[HSE] (100)-oriented ordered AgIn0.5Ga0.5SeTe surface (space group C2, monoclinic), 15.6 Å film: electron affinity = 4.95 eV
[HSE06+D3] SnP2O6F2 (space group P-3, trigonal), isolated sheet, 2 layers: calculated lowest direct band-gap energy E_dir = 7.016 eV
[r²SCAN] AuB (space group Fmmm, orthorhombic): cell parameter a = 5.941 Å, b = 5.905 Å, lattice parameter c = 6.570 Å, ρ_calc = 11.98 g/cc, avg. NN distance rNN = 1.958 Å, average distance between Au and its 4 nearest neighbours = 2.244 Å
[BEEF-vdW] YZnGa5 (space group P4/mmm, tetragonal), neutral zinc-site vacancy (V_Zn), 28-atom cell: D(E) averaged from about 0.4 eV below to about 0.4 eV above EF = 0.354 states/eV per atom